Computed values

With DFT (LDA), we obtain for PdInSn [P42/mmc] a formation energy of -0.43 eV per atom. With DFT-r2SCAN, we obtain for YSi₂NbO₈ [I-4, No. 82] a formation energy of -3.11 eV per atom. Calculations on ScAsSe [I4/mmm, No. 139] with SOGGA11 yield a formation energy of -1.35 eV per atom. Calculations on ZnGeTeO6 [P312] with SevenNet-l3i5+D3(BJ) (machine-learned potential) yield a formation energy of -1.35 eV per atom. With DFT-PBEsol, we obtain for SrIn₃ [R-3m, No. 166] a formation energy of -0.29 eV per atom. With SevenNet-0 (machine-learned potential), we obtain for Ca₃As₂P [P-62m, No. 189] a formation energy of -1.10 eV per atom. With LAK, we obtain for Hg₃S₂Se [R3m, No. 160] (remark: doubtful: it includes the strain energy of another functional's geometry) a formation energy of -0.04 eV per atom. Calculations on ordered Cs₂Te₀.₅Se₀.₅S₂ [Cm, No. 8] with optB88-vdW yield a formation energy of -1.05 eV per atom.